First-principles data

Formula	Symmetry	Functional	Remark	Formation energy [eV/atom]	observed
Sn₂BiSbTe₅	Cm, monoclinic	r2SCAN meta-GGA	-	-0.2	-
In₆AlN₇	R3m, rhombohedral	DFT (PBEsol)	-	-0.1	-
CaHgI₂	R-3m, rhombohedral	N12	doubtful: it includes the strain energy of another functional's geometry	-1.1	-
Ga₂SSe₂	Cm, monoclinic	HSE06 hybrid DFT	-	-0.7	-
Ag2SiTe3	Cmc21	r2SCAN+D3(BJ)+SOC	doubtful: it includes the strain energy of another functional's geometry	-0.1	-
CdZnSn₂Sb₄	Ama2, orthorhombic	SOGGA	doubtful: it includes the strain energy of another functional's geometry	0.1	-
LiCd2GaTe4	I-42m	r2SCAN meta-GGA	-	-0.7	-
LaY₂In₆	P6/mmm, hexagonal	r2SCAN meta-GGA	-	-0.6	-
Ag₂SiSe₃	Cmc2₁, orthorhombic	revTPSS	doubtful: it includes the strain energy of another functional's geometry	-0.2	-
Ba₂Mg₆Si₂Ge	Amm2, orthorhombic	r2SCAN meta-GGA	-	-0.3	-
AlSiP3	Pnma	DFT (PBEsol)	-	-0.3	-
Co6BSn2	Fm-3m	DFT (PBEsol)	-	-0.1	-
Ba₄Mg₄Al₃Ga	I4mm, tetragonal	WC	doubtful: it includes the strain energy of another functional's geometry	-0.2	-
Pb₈Se₃S₅	P2/m, monoclinic	DFT (PBEsol)	-	-0.5	-
Hf₂Si	P-62m, hexagonal	HSE06 hybrid DFT	doubtful: it includes the strain energy of another functional's geometry	-0.7	Hf2Si (I4/mcm): formation enthalpy = -190 kJ/mol (298 K)
RuSn₂	I4/mcm, tetragonal	DFT (PBEsol)	-	-0.2	-